Simulation summary

r2SCAN+D3(BJ) run on silicon monotelluride (SiTe) (#36) finished: longest Si bond length in the first coordination shell = 2.533 Å
r²SCAN run on CaLaNi₂Si₄ (#38), +2% biaxial strain in the (100) plane finished: longest Si bond length in the first coordination shell = 2.452 Å, out-of-plane strain normal to (100) = -1.202 %
r²SCAN run on MnP-type nickel monosilicide (#62), +4.5% biaxial strain in the (001) plane finished: longest Si bond length in the first coordination shell = 2.769 Å, out-of-plane strain normal to (001) = -4.307 %
HSE06 run on Ag₂CdSeSiTe₃ (#8), -2.4% biaxial strain in the (100) plane finished: longest Si bond length in the first coordination shell = 2.535 Å, out-of-plane strain normal to (100) = 2.075 %
r²SCAN run on sinoite (disilicon dinitride oxide) finished: longest Si bond length in the first coordination shell = 1.729 Å
r²SCAN run on Cu2SiSe3 (Imm2), at 1 GPa finished: longest Si bond length in the first coordination shell = 2.416 Å, ΔV/V = -1.337 %
r²SCAN run on magnesium metasilicate (MgSiO₃) (#72) finished: longest Si bond length in the first coordination shell = 1.632 Å
r²SCAN run on shirokshinite (F₂KMg₂NaO₁₀Si₄), -4.5% uniaxial strain along [100] finished: longest Si bond length in the first coordination shell = 1.646 Å, mean transverse normal strain = 1.146 %
HSE06+D3 run on HP1-silicon(IV) sulfide, at 4 GPa finished: longest Si bond length in the first coordination shell = 2.116 Å, ΔV/V = -16.03 %
r²SCAN run on FeB-type hafnium monosilicide (#62) finished: longest Si bond length in the first coordination shell = 2.878 Å
r²SCAN run on Si4GeSn3 (Pmm2), +1.6% biaxial strain in the (010) plane finished: longest Si bond length in the first coordination shell = 2.616 Å, out-of-plane strain normal to (010) = -0.741 %
r²SCAN run on beta-NaFeO2-type magnesium silicon nitride, +1.6% biaxial strain in the (001) plane finished: longest Si bond length in the first coordination shell = 1.776 Å, out-of-plane strain normal to (001) = -0.919 %